We ran r²SCAN+rVV10 on a (103)-oriented surface of anti-Ruddlesden-Popper Bi₂Ba₄O (a half layer of Ba termination above Bi, from the bulk band edges) and found that its ionization energy is 2.02 eV.
We ran r²SCAN on a (111)-oriented surface of Cr₅AlSe₈ (#216) (a half layer of Cr termination above Cr and 4 Se, from the bulk band edges) and found that its ionization energy is 5.03 eV.
When a (100)-oriented surface of Cd₃TeS₂ (#43) (Cd termination above CdTeS₂, from the bulk band edges) is calculated with r²SCAN+rVV10, the ionization energy is 5.88 eV.
When a (001)-oriented surface of CoCu₂SiS₄ (#121) (a half layer of Cu termination above 2 S, from the bulk band edges) is calculated with HSE06, the ionization energy is 5.43 eV.